First-principles data

With TASK, we obtain for N_O-F complex near the a-Al2O3/a-InGaZnO4 interface (6.5 Å into the amorphous InGaZnO4 from interface 1) (remark: one site in one model; a metastable level in HSE06; the same calculation in HSE06 missed its lab check) a thermodynamic transition level ε(-1/-2) relative to the valence band maximum of amorphous InGaZnO4 of 1.03 eV.

With r2SCAN, we obtain for O vacancy near the amorphous SiO2/amorphous InGaZnO4 interface (model 2) (1.8 Å into the amorphous SiO2 from interface 2, at a site bonded to 1 In + 1 Si) (remark: one site in one model; one charge is only metastable; not converged with the cell's size; the same calculation in HSE06 missed its lab check) a thermodynamic transition level ε(+2/+1) relative to the valence band maximum of amorphous InGaZnO4 of 2.45 eV and a thermodynamic transition level ε(+2/0) relative to the valence band maximum of amorphous InGaZnO4 of 1.96 eV.